Computed values

formula & symmetry & system & lab value & functional & remark & result \\
\hline
Cs2SiGeH6 & No. 6 & same cell size and shape as Rb2SiGeH6 & - & PBEsol & - & static dielectric constant 6.7 \\
CdHgZn2S4 & No. 8 & +1.5% strain applied along the [010] axis & - & PBEsol & without LO-TO splitting & highest zone-center phonon frequency 315 cm-1 \\
Ta6NiPt & No. 200 & - & - & EAM (force field) & - & bulk modulus 154 GPa \\
Mg3Y2Sc & P4/mmm & - & - & HSE06 & - & elastic constant C33 63.79 GPa; elastic constant C44 50.13 GPa; Poisson's ratio (Hill average) 0.238 \\
Cu2Ga3 & P-3m1 & - & - & RPA@r²SCAN & - & formation energy -0.06 eV/atom \\
CdHgZn2Se4 & No. 160 & - & - & HSE06 & - & calculated band gap 1.01 eV \\
Ta4Re & R-3m & - & - & AM05 & - & lowest optical phonon at the zone centre (negative if imaginary) 142.7 cm⁻¹ \\
GeO2 & C2/c & - & GeO2 (phase not stated): static permittivity 7.44 (in the basal plane, 298 K, infrared) & PBEsol & - & static dielectric constant 8.4 \\
L10 AuCu & P4/mmm & +2% uniaxial strain along [110] & - & HSE06 & doubtful: it relaxed to a cell whose proportions differ from the given one's by over 8%; without LO-TO splitting & highest zone-center phonon frequency 185 cm-1 \\
LiAg2Si & No. 225 & same cell size and shape as LiCu2Si & - & HSE06 & without LO-TO splitting & highest zone-center phonon frequency 490 cm-1 \\
Au4O3 & I41/amd & - & - & r2SCAN & - & formation energy 0.06 eV/atom \\
PbHgSe2 & No. 160 & - & - & r²SCAN+rVV10 & - & lowest optical phonon at the zone centre (negative if imaginary) 15.60 cm⁻¹ \\